[DFT-HSE06] HfZrO4 [Pc], Rh on Hf's site, polar orthorhombic phase, Hf and Zr in alternate (001) planes, charge +1, spin 1, about C1 symmetry, nucleus: Rh with 6 O at 1.80 to 2.07 Å, part of the defect and with the most spin (remark: transition-metal guests' couplings missed their lab check; the orbital term is left out, and may be large): ¹⁰³Rh isotropic hyperfine coupling constant A_iso = 37.8 MHz, anisotropic ¹⁰³Rh hyperfine constant b (A∥ = a + 2b) = -10.5 MHz
[PBEsol on HSE06 geometries] 4H-SiC [P63mc], interstitial Rh, 4H polytype, charge +1, spin 1, about C3v symmetry, nucleus: Rh with 6 Si at 2.17 to 2.58 Å and 6 C at 2.18 to 2.33 Å, part of the defect and with the most spin (remark: transition-metal guests' couplings missed their lab check; the ground state is unsure; the orbital term is left out, and may be large): ¹⁰³Rh isotropic hyperfine coupling constant A_iso = 23.9 MHz, anisotropic ¹⁰³Rh hyperfine constant b (A∥ = a + 2b) = 0.28 MHz